Calculated properties

When the reaction O-AlMe2* + H2O2 → O-AlMe(OOH)* + CH4 (co-reactant's ligand exchange; following O-H* + AlMe3 → O-AlMe2* + CH4; the grafted Al is bonded to one O and one OH of the surface) on α-cristobalite SiO₂(101) with a single-silanol density of 4.9 nm⁻² (simulation box cross-sectional area: 1.63 nm2) is calculated with r2SCAN+rVV10, the zero-point correction to the barrier height measured from the adsorbed reactants is -0.14 eV, the ZPE(TS) − ZPE(separated reactants) is -0.09 eV, the ZPE(adsorbed pre-reaction complex) − ZPE(separated reactants) is 0.05 eV and the zero-point vibrational energy (ZPVE) correction to the energy of reaction, from separated reactants to separated products is -0.01 eV.